DFT results

Calculations on substitutional C on the N site (next to 2 Hf and 4 Zr) in ordered Hf₀.₅Zr₀.₅N (space group C2/m, monoclinic) (25% C) with WC yield a DOS within ~0.4 eV of EF of 0.282 states/eV per atom.

Calculations on a neutral Si vacancy defect (site 3 of 3) in ordered W₀.₇₅Mo₀.₂₅Si₂ (space group Immm, orthorhombic) (36-atom cell) with TPSS yield a DOS within ~0.4 eV of EF of 0.297 states/eV per atom.